| Formula | Space group | Case | Theory | Remark | Result |
|---|---|---|---|---|---|
| In-Ga-Zn oxide (amorphous, 10:1:1 metal atomic ratio) | - | In atom (bonded to 6 O at 2.11 to 2.41 Å), sample 6, generated by quenching, no defect introduced | LAK on r2SCAN geometries | such values missed their lab check, which had only other elements; a learned potential made the glass | ¹¹⁵In NMR quadrupolar coupling parameter C_Q 333 MHz |
| molybdenum monocarbide (MoC) | P-6m2 | Mn on the C site, rich limits from the elemental reference phases or the onset of spontaneous vacancy formation, neglecting secondary compound phases | PBEsol on r2SCAN geometries | not checked against measurements | dissolution energy of Mn from bulk Mn (Mo-rich) 3.98 eV; dissolution energy of Mn from bulk Mn (C-rich) 4.43 eV |
| the second transition state in the aqueous cleavage of the Ge-O bond of Ge(OH)3-OGe(OH)3 (a cluster model of GeO2) by F⁻ | - | 4 further explicit waters, etchant at 1 mol/L, associative path; at this point: H transfer | ωB97M-V/SMD//B3LYP-D4 | - | Ge(central)–O(leaving) Wiberg index 0.49; partial charge on the central Ge from IAO population analysis 1.76 e; IAO charge on the leaving O -0.88 e |
| amorphous In-Zn oxide (In:Zn = 1:5) | - | O atom (bonded to 1 In and 3 Zn; 3.00 Å from the defect) at interstitial H (charge -1; as H on metal; nearest metals In at 1.8 Å, Zn at 1.8 Å, Zn at 2.8 Å, Zn at 2.9 Å and Zn at 3.0 Å) | LAK on r2SCAN geometries | such values missed their lab check; a learned potential made the glass; usually not the lowest form at this charge | ¹⁷O quadrupole coupling constant (C_Q) 2.01 MHz |
| As2Se3 glass | - | one NH3 molecule | rev-vdW-DF2 on r2SCAN+rVV10 geometries | not checked against measurements; a learned potential made the glass; in some cells counted from a lower form of the glass | binding energy at the deepest site in the host (free gas as zero, negative if bound, median across 5 cells) -0.57 eV |
| SiMe3(OMe) adsorbed on bare monoclinic ZrO2(-111) | - | adsorbed as the whole molecule, 0.75 per square nanometre | r2SCAN+rVV10 | at best metastable, as a reacted form is lower in r2SCAN+rVV10 | length of the shortest adsorbate-to-surface O-Zr bond 2.38 Å; largest Δd(Si-O) on adsorption 0.043 Å; largest Δd(C-O) on adsorption 0.035 Å; largest Δd(Si-C) on adsorption -0.016 Å |
| clean Ir(111) | - | ordered monolayer of the sulfonic acid C6H6O3S (R-SO3H → RSO3* + ½ H2, R = phenyl), coverage 3.93 molecules nm⁻², 2 per surface cell | BEEF-vdW on rev-vdW-DF2 geometries | not checked against measurements; a thicker slab probably binds a little more strongly | ΔE_rxn per molecule (vs uncoated surface + gas, negative if favourable) -0.75 eV |
| polar orthorhombic (Pca21) Hf0.5Zr0.5O2 with Er on 6.25% of the cation sites and compensating vacancies on 1.56% of the O sites | - | (111) film at 0% biaxial strain, one quasi-random Hf15Zr15Er2O63 cell, lowest unconstrained path found for polarization reversal in 32 formula units | r2SCAN+rVV10 | not checked against measurements | energy barrier for polarization reversal 42.5 meV per formula unit |
| ordered Mg0.5Zn0.5Se | P-4m2 | Pt_Zn defect, chemically ordered alloy | DD-RSH-CAM | spin-orbit coupling matters here, and is left out; less sure for a partly filled d or f shell | (+/0) level relative to the valence band maximum 0.98 eV; (+/0) level's depth below the conduction band minimum 2.77 eV; (0/−) level relative to the valence band maximum 2.25 eV; (0/−) level's depth below the conduction band minimum 1.50 eV; (−/2−) level relative to the valence band maximum 3.15 eV; (−/2−) level's depth below the conduction band minimum 0.61 eV |
| monoclinic HfO2 | - | (Lu_Hf–W_Hf) defect complex, charge -1, spin 1, about C1 symmetry, nucleus: W with 7 O at 1.99 to 2.19 Å, part of the defect and with the most spin | PBEsol on HSE06 geometries | transition-metal guests' couplings missed their lab check; the orbital term is left out, and may be large; the isotropic part lacks core polarization | ¹⁸³W anisotropic HFCC (A∥ − A_iso)/2 9.95 MHz |
| cubic Y2O3 | Ia-3 | Al on Y's site next to N on O's site, charge +2, spin 1/2, on the Y site with 6 O at a mean 2.28 Å, about C1 symmetry, nucleus: Y with 6 O at 2.19 to 2.54 Å, 3.47 Å from the atom with the most spin | DD-PBE0 on HSE06 geometries | the isotropic part lacks core polarization | ⁸⁹Y isotropic hyperfine coupling constant -4.51 MHz; ⁸⁹Y uniaxial hyperfine constant (A∥ − a_iso)/2 -0.73 MHz |
| gas-phase reaction CoCp(CO)2 + SiF(OSiH3)3 → CoF(CO)2 + Si(OSiH3)3(cyclo[CHCHCHCHCH]) | - | second reactant: a molecular model of a fluoride; surface modeled: silica | transition-state theory with Eckart tunneling on r2SCAN-D4//ωB97X-D3(BJ) | not checked against measurements; another of the model's groups binds in the highest saddle, which may lie too low; needs a change of spin, so may be far slower; another path, which needs no crossing of spins, may set the rate | triplet-channel log₁₀[k_∞(100 °C)/(cm³ molecule⁻¹ s⁻¹)] -45.5; triplet-channel log₁₀[k_∞(200 °C)/(cm³ molecule⁻¹ s⁻¹)] -39.1; triplet-channel log₁₀[k_∞(300 °C)/(cm³ molecule⁻¹ s⁻¹)] -35.0; triplet-channel log₁₀[k_∞(400 °C)/(cm³ molecule⁻¹ s⁻¹)] -32.1 |